Simulation summary

Within PET-MAD-S 1.6 (machine-learned potential), TiRh4Zn2Ge (P4/mmm, no. 123) ((001)-plane biaxial strain: -2%) is found to have a mean atomic volume of 13.6 Å3/atom.